According to PBEsol ΔSCF on HSE06 geometries, a Si atom (bonded to 4 O at 1.59 to 1.63 Å; bonded to the added O; 4.3 Å into the amorphous SiO2 from the interface) at a Si dangling bond (backed by three O) with added OH (charge 0; 4.5 Å into the amorphous SiO2 from the interface) in a stack of SiO$_2$/Si$_{0.75}$Ge$_{0.25}$(110) stack with the Si$_{0.75}$Ge$_{0.25}$ coherently strained to silicon (remark: atoms' shifts narrowly missed their lab check; one small model of the interface; the frozen core made Si's shifts 12% too large in test molecules; includes this model's interface dipole) has a Si 2p core-level shift relative to the mean binding energy inside defect-free Si$_{0.75}$Ge$_{0.25}$ of 3.11 eV, an initial-state (IS) core-level shift ΔE$_{IS}$ of Si 2p, with the mean binding energy inside the defect-free Si$_{0.75}$Ge$_{0.25}$ taken as zero of 0.73 eV and a total Si 2p BE shift minus its initial-state part (ref. mean line inside defect-free Si$_{0.75}$Ge$_{0.25}$) of 2.38 eV.

According to r²SCAN+rVV10//rev-vdW-DF2, Ru(EtCp)2 adsorbed on Al-terminated RuAl(100) precovered with 13.6 H per nm² (1.61 nm² of surface per periodic cell) (remark: the same calculation in rev-vdW-DF2 missed its lab check on clean surfaces; it binds differently on the clean surface) has a coverage-induced change in adsorption energy from the clean surface (positive if weaker) of -0.94 eV.

At the level of a mean-field microkinetic model on r²SCAN+rVV10//rev-vdW-DF2 (worse than guessing on published processes), thermal ALD of CuAl2 on Al/Cu-terminated θ-CuAl2(101) from Cu(acac)2, then Al(CH3)3 (doses: 10 Pa for 2 s then 100 Pa for 10 s, with 5 s purges, acac: acetylacetonate) (remark: this model missed its lab check; growth from the precursor alone may be false; the precursor already loosens a ligand as it lands; the model has no sink for the precursor's carbon, so any that stays limits growth; saturation is unsure, as dense layers rebuild the surface; no growth of CuAl2, with solid Al2O3 favoured; that may be false, as this functional puts deposition too far uphill) shows a net growth per cycle (GPC) of Al at 100 °C of 0.00 atoms/nm² and a net growth per cycle (GPC) of Cu at 100 °C of 0.00 atoms/nm².

At the HSE06 on r²SCAN geometries level, an O atom (bonded to 3 Ga; 3.97 Å from the defect) at an O vacancy (charge +2; the missing O was bonded to 4 Ga; nearest metals Ga at 2.1 Å, Ga at 2.2 Å, Ga at 2.3 Å, Ga at 2.5 Å and Ga at 3.4 Å) in amorphous form of Ga$_2$O$_3$ (remark: such values missed their lab check; a learned potential made the glass) shows a ¹⁷O NMR quadrupolar coupling parameter C_Q of 4.81 MHz.

According to RPBE on rescaled r²SCAN geometries, one He atom captured by the N monovacancy in trigonal Ta$_2$N (P-31m) (lowest in energy of the symmetry-distinct N sites, He–Ta coordination number 3) (remark: not checked against measurements) has a vacancy trapping energy of interstitial helium neglecting zero-point energy (positive when trapping is favorable) of 1.10 eV and a vacancy trap binding energy for the helium interstitial (attraction positive, r2SCAN ZPVE included) of 1.09 eV.

At the ωB97X-D3(BJ) level, gaseous Co(CO)(NO)(thf)⁻ (doublet, in loosely held pieces, anion of: carbonyl(nitrosyl)(tetrahydrofuran)cobalt) shows an energy of zero-point vibrations of 3.607 eV.

At the DFT-r2SCAN level, TaAl3 (I4/mmm) (D022 structure, in shear on (001) along [010], other stresses relaxed) shows a minimum acoustic wave modulus ρv_min² (14% shear strain) of 46.1 GPa and a minimum acoustic wave modulus ρv_min² (21% shear strain) of 19.6 GPa.

At the HSE06 on r²SCAN geometries level, an O atom (bonded to 2 Ga and 1 Zn; 1.95 Å from the defect) at interstitial H (charge -1; as a hydroxyl; nearest metals Zn at 2.5 Å, Ga at 2.6 Å, Ga at 2.6 Å, Zn at 2.7 Å and Zn at 2.9 Å) in non-crystalline Ga-Zn oxide of metal composition Ga:Zn = 1:1 (remark: such values missed their lab check; a learned potential made the glass; metals trap two of the electrons; the sign means little, as η is near 1) shows a ¹⁷O NMR quadrupolar coupling parameter C_Q of 4.77 MHz.

At the HSE06 ΔSCF on r²SCAN geometries level, a metal with a share of the trapped electrons at interstitial H (charge -1; with two electrons trapped on metals) in amorphous In-Ga-Zn oxide (In:Ga:Zn = 5:1:3) (remark: not checked against measurements; a learned potential made the glass; most sites may ionize in a larger cell; some sites aren't minima in HSE06; most sites include a lasting rearrangement of the glass; most sites are probably less stable than at charge +1) shows a dispersion (1 s.d.) of indium 3d core-level shifts among the 32 such sites occupied by indium of 0.31 eV.

At the r²SCAN+rVV10 level, a freestanding Hf$_{0.5}$Zr$_{0.5}$O$_2$ membrane with (101) faces and 6 cation layers, derived from the tetragonal P42/nmc polymorph (indexed on a 3.6 × 3.6 × 5.2 Å cell, Hf and Zr in alternate planes, 1×2 cell, bare, doped with 2 La for Hf and 1 O vacancy per 90 Å² cell, dopants in the second cation layer at the face with the lower vacuum level before doping) (remark: not checked against measurements) shows a solution energy E$_{sol}$ of La from hexagonal La$_2$O$_3$, with release of monoclinic HfO$_2$ of -0.424 eV per La and a Δ(ΔE$_{vac}$) on doping (higher minus lower vacuum-level face of the undoped film) of 0.85 eV.

At the DFT-r2SCAN level, a (001)-oriented surface of tetragonal Pt$_2$Si (I4/mmm) (topmost Si atom on the Si-terminated side of a relaxed 17.9 Å thick (1×1) slab, other side Pt-terminated, cleaved between planes 1.49 Å apart) shows an outward displacement from the ideal bulk position of -0.06 Å, a displacement parallel to the surface from the ideal bulk site of 0.00 Å, a Bader charge of 1.07 e and a closest Si-Pt contact of 2.416 Å.

According to DFT-HSE06, a vacancy–Mg defect pair (VO–MgHf) in HfZrO$_4$ (Pc) (at an O site coordinated by 2 Hf and 2 Zr (mean distance 2.19 Å), magnetic moment 1 μB in charge state -1 and 0 μB in charge state -2, metastable configuration in charge state -1) (remark: such values missed their lab check) has a relaxation energy in charge state -1, from the equilibrium geometry of charge state -2 of 0.94 eV, a Huang–Rhys factor S for relaxation in charge state -1 from the geometry of charge state -2 of 25, a ħΩ (charge -1, -1/-2 configuration coordinate) of 30 meV, a relaxation energy in charge state -2, from the equilibrium geometry of charge state -1 of 0.89 eV, a Huang–Rhys factor S for relaxation in charge state -2 from the geometry of charge state -1 of 23 and a ħΩ (charge -2, -1/-2 configuration coordinate) of 30 meV.